First-principles data

SevenNet-0 (machine-learned potential) gives the (11-20) surface of TlYS2 (R-3m) (4.0 Å film) a surface energy σ of 0.4 J m-2.
LDA gives Hg$_2$PBr(11-20) surface (R3m) (film 4.3 angstroms in thickness) an electron affinity (EA) of 3.7 eV.
GGA-PBEsol gives V$_3$Bi$_2$ (R-3m) an average volume per atom of 19 Å^3/atom.
LDA gives an ultrathin sheet of NbBiCl (P3m1) (thickness of 3 layers) (remark: doubtful) an electron work function of 4.1 eV.
Measurements on bulk AlP (F-43m) find a band gap of 2.45 eV (300 K, indirect). HSE06 predicts that wurtzite aluminum phosphide(10-10) surface (film 10.0 angstroms in thickness) has a calculated VBM–CBM gap of 2.6 eV.
LDA predicts that an ultrathin sheet of indium phosphide (P4/nmm) (1-layer) (remark: doubtful: it includes the strain energy of another functional's geometry) has a cleaving energy of 0.7 J m-2.
r²SCAN predicts that Te replacing I in zincblende copper(I) iodide (substitution level 1/16) has an a of 6.016 angstrom, an average distance from the dopant site to its 4 nearest neighbors of 2.485 angstrom and a ΔV/V (per-atom volumes) of -0.114 %.
GGA-PBEsol gives C replacing N (site 2 of 3) in Ga$_4$Al$_2$N$_3$P$_3$ (Cm) (11.1% C-doped) (remark: doubtful) an electronic DOS in a window of about ±0.4 eV centered on the Fermi energy of 0.089 states/eV per atom.
GGA-PBEsol gives a neutral Al vacancy in ruthenium aluminide (R-3m) (biaxial ε$_∥$ = -1.5% on (111), 32 atoms/cell) an average displacement of first-nearest-neighbor atoms away from the defect site of -0.081 angstrom and a maximum host-atom displacement Δr$_{max}$ of 0.106 angstrom.
r²SCAN gives Mg6GaSb (Pmm2) an a of 5.079 angstrom, a unit cell dimension b of 6.163 angstrom and a c lattice constant of 5.512 angstrom.
PET-OMat-S (machine-learned potential) gives CdZnSe$_2$ (R3m) an average volume per atom of 27 Å^3/atom.
GGA-PBEsol gives the (100) surface of RbCuTe (P4/nmm) (11.8 Å film) a calculated VBM–CBM gap of 0.6 eV.
GGA-PBE gives Bi substituting for Se in a sheet of WSSe (25% Bi) (remark: doubtful) an electron work function of 4.5 eV.
SevenNet-0 (machine-learned potential) gives In$_3$Ag (I4/mmm) an average volume per atom of 25 Å^3/atom.
SCAN gives PbCdS$_2$(10-10) surface (R-3m) (film 4.6 angstroms in thickness) an electron affinity (EA) of 3.8 eV.
r²SCAN predicts that Cd$_4$S$_3$Se (P3m1) has a calculated E$_g$^dir of 1.199 eV.